Ba2Sr2CuAgSb2 [No. 115] was studied in revPBE0, where its calculated band gap equals 1.08 eV.
Within vdW-DF3-opt2, CaZn4Al2 [No. 139] (remark: doubtful: it includes the strain energy of another functional's geometry) is found to have an E_f of -0.16 eV/atom.
A slab model of the (110) surface of ScPtSn (about 9 Å thick, with Pd for the outermost Pt) was studied in r²SCAN, where its electronic density of states near the Fermi level (within about 0.2 eV) equals 0.692 states/eV per atom.
Y6IrRhO14 [No. 5] was studied in SevenNet-l3i5 (machine-learned potential), where its compression modulus equals 138 GPa.